Calculated properties

According to DFT (r2SCAN), Ni2CoHf3P3 [Amm2] has a calculated band gap of 0.00 eV.